Calculations on a P dopant on a Si site paired with a Si vacancy in zinc blende Si0.5Ge0.5 (F-43m) (an ordered alloy, charge 0, spin 1/2, about C1 symmetry, nucleus: Ge with 1 P at 2.44 Å and 2 Si at 2.48 to 2.49 Å, 3.48 Å from the atom with the most spin) with PBEsol on HSE06 geometries (remark: the ground state is unsure) yield an integrated spin magnetization in the atom's Voronoi volume of 0.027 electrons.
Calculations on adsorbed CO on Al-terminated RuAl(100) carrying 5.6 pre-adsorbed C per nm² (periodic surface cell of 1.07 square nanometres) with rev-vdW-DF2 (remark: this method missed its lab check on clean surfaces; the surface itself rearranges) yield a chemisorption or physisorption energy (negative if bound) of -1.08 eV and a coverage-induced change in adsorption energy from the clean surface (positive if weaker) of -0.23 eV.
Calculations on an O atom (in ClMoO2; bonded to Mo, and to Zr of the surface) of the adsorbed product of the step O-H* + MoO2Cl2 → O-MoO2Cl* + HCl on monoclinic ZrO2(001) hydroxylated to 7.5 bridged OH groups/nm² (at a coverage of 0.93/nm²) with HSE06 ΔSCF on r²SCAN+rVV10 geometries (remark: not checked against measurements; the product may have lower forms) yield an O 1s binding energy minus that of O bonded to Mo in gaseous MoO2Cl2 of -2.50 eV.
With ωB97M-V//ωB97X-D3(BJ), we obtain for the unimolecular decomposition of the free ZrClBr cation to Cl + ZrBr⁺ (remark: not checked against measurements) a dissociation energy at 0 K of 4.67 eV.
Calculations on the aqueous cleavage of the Si-Si bond of SiF-Si at a corner of a ten-atom cage cut from silicon and capped with H, as on a (111) face (a cluster model of silicon) by F⁻ (1 M etchant, 3 more waters treated explicitly, associative channel) with ωB97M-V/C-PCM//B3LYP-D4 (remark: this method missed its lab check; rough, as its top isn't a saddle; B3LYP-D4 and ωB97M-V disagree, so the saddle may be misplaced) yield a Gibbs energy of activation at 25 °C taken as the largest increase from the reactants or any preceding minimum of 66.4 kJ/mol and a log10 of the Eyring rate constant per bond (s⁻¹) at 25 °C and 1 M etchant of 1.2.
Calculations on one NO molecule in fluorinated silicate glass (SiOF) containing 7 at.% F (Si36F8O68 cell) (most favorable site in one cell, center to nearest glass atom 2.82 Å before insertion, shortest contact after insertion 2.89 Å for O–F) with r²SCAN+rVV10 (remark: not checked against measurements; the glass is a bond-switching model; the search can miss sites where the gas takes an electron or reacts) yield an E_sol (vs. free gas, < 0 if bound) of -0.31 eV and a zero-point energy (ZPE) contribution to the energy of solution of 0.02 eV.
Calculations on the aqueous oxidation of the Si-H bond of Si(GeH3)(SiH3)(OH)-H (a cluster model of SiGe) by peracetic acid (3 further explicit waters, etchant at 1 mol/L, multistep oxidation) with r²SCAN-D4/SMD//B3LYP-D4 (remark: this method missed its lab check) yield a relative Gibbs energy of the pre-reactive complex (25 °C, separated reactants as zero) of 16.7 kJ/mol, a G(first intermediate, adduct) − G(separated reactants) at 25 °C of 61.7 kJ/mol, a ΔG(separated reactants → adduct Int2) at 25 °C of 34.6 kJ/mol, a Gibbs energy of the third transition state relative to the separated reactants (H-O forms, Si-H breaks, O-O breaks and 3 H transfers, 25 °C) of 55.3 kJ/mol and a G_rel of the product complex (25 °C, reference: infinitely separated reactants) of -421.1 kJ/mol.
Calculations on the reaction Ge-S + HF → Ge-F + H-S of one molecule with one Ge-S bond in non-crystalline GeS2 (attack on Ge bonded to 4 S, cleaving one typical 2.26 Å bond to S that bridges 2 Ge at 82°) with r²SCAN+rVV10 (remark: a learned potential made the glass) yield a ΔE_ZPE (free gas + empty glass → pre-reactive complex) of 0.06 eV, a zero-point correction to ETS, with the free gas and the empty glass as reference of -0.05 eV and a ZPE correction to ΔE_rxn (relative to the separated gas molecule and glass) of 0.03 eV.
Calculations on a Sb dopant on a Mg site in periclase (magnesium monoxide) (q = +1, n_def = 1 × 10²⁰ cm⁻³, no scattering by free carriers) with PBEsol (partly with r²SCAN force constants) + T-matrix and Boltzmann transport (remark: the same calculation in r2SCAN missed its lab check on dopants that give free carriers; the defect's scattering is probably a little low) yield a phonon heat conductivity at a temperature of 200 K of 49.5 W/(m K), a phonon heat conductivity at a temperature of 400 K of 28.3 W/(m K) and a phonon heat conductivity at a temperature of 600 K of 19.3 W/(m K).
With HSE06 at r²SCAN's lattice, we obtain for a C dopant on an Al site paired with interstitial O in sapphire (aluminium oxide) (charge +2, C1 symmetry, local vibrational mode: the 2nd highest of 5) (remark: its lab check passed, but had no case like this) a harmonic wavenumber of 1149 cm⁻¹.
With r²SCAN ΔSCF, we obtain for a C dopant on an O site paired with a Mg dopant on a Hf site in m-hafnium dioxide (charge +2, on the O site with 3 Hf at 2.04 to 2.14 Å, atom: C with 2 O at 1.31 to 1.34 Å, 1 Mg at 2.34 Å and 2 Hf at 2.41 to 2.61 Å, part of the defect) (remark: such values missed their lab check; less sure, as charge may have moved towards the hole) a C 1s core-level binding energy shift relative to interstitial C in charge state +4 of -3.47 eV and a final-state contribution to the C 1s core-level shift relative to interstitial C in charge state +4 of -0.46 eV.
Calculations on the reaction Mg* + 2 F* + Si(CH3)3(OCH3)(g) → Mg vacancy + MgF(OCH3)(g) + SiF(CH3)3(g) at a top Mg atom (originally bonded to 5 F) on (110) MgF2 surface (in-plane supercell area: 1.58 nm2) with HSE06-D3(BJ)//r²SCAN+rVV10 (remark: r2SCAN+rVV10 missed its lab check on which materials etch) yield an overall reaction energy, normalized per atom removed of 6.08 eV.